Computed values

- Cd1 Mg1 Se3 Zn1 in Imm2: GGA-PBEsol formation energy -0.8 eV per atom
- Se1 Sn1 Te1 Zn1 in I-4m2: GGA-PBEsol formation energy -0.2 eV per atom
- Ag1 Co4 Ti5 in P4/mmm: SevenNet-l3i5 (machine-learned potential) formation energy -0.4 eV per atom
- Fe1 Hf1 O6 Pb2 in Fm-3m: GGA-PBEsol (remark: doubtful) formation energy -1.9 eV per atom
- Hg2Pt2Ga in P4/mbm: vdW-DF2 (remark: doubtful: it includes the strain energy of another functional's geometry) formation energy 0.2 eV per atom
- Al1 Ca1 F6 in Fm-3m: r²SCAN formation energy -3.4 eV per atom
- Y3HfZn2Al6 in R3m: r²SCAN formation energy -0.5 eV per atom
- C10H8I2N2Pd in C2/c: MACE-MPA-0 (machine-learned potential) (remark: doubtful: it includes the strain energy of another functional's geometry) formation energy -0.1 eV per atom
- Ag1 Ba2 Co1 N1 in P4/mmm: r²SCAN (remark: doubtful) formation energy -0.4 eV per atom
- Mn8 Re1 W3 in P3m1: DFT-LDA (remark: doubtful: it includes the strain energy of another functional's geometry) formation energy -0.2 eV per atom
- Ba2AlSiP in P21/m: GGA-PBEsol formation energy -0.6 eV per atom
- Ir3 Ti1 Y2 in P4/mmm: r²SCAN formation energy -0.9 eV per atom
- Ba4 O10 Zr3 in I4/mmm: GGA-PBEsol formation energy -3.3 eV per atom
- B3 N2 Zr6 in C2/m: GGA-PBEsol formation energy -1.0 eV per atom
- Cr1 Ge4 Ti3 in R-3m: GGA-PBEsol formation energy -0.4 eV per atom
- CsLiZrF6 in P-31c: r²SCAN formation energy -3.7 eV per atom